Crystal & Case & Method & Remark & QTAIM charge of the attacked Ge center [e] & q_Bader(leaving Se) [e] & Bader charge q of the Br from the incoming molecule [e] & QTAIM charge of the transferred H atom [e] \\
\hline
amorphous GeSe2 & reaction Ge-Se + HBr → Ge-Br + H-Se of one molecule with one Ge-Se bond, at one 2.36 Å bond picked as typical, with the attacked Ge bonded to 4 Se, and the leaving Se to 2 Ge at an angle of 102° to the bond, with the molecule beside it, before it reacts & r2SCAN+rVV10 & a learned potential made the glass & 0.97 & -0.45 & -0.31 & 0.20 \\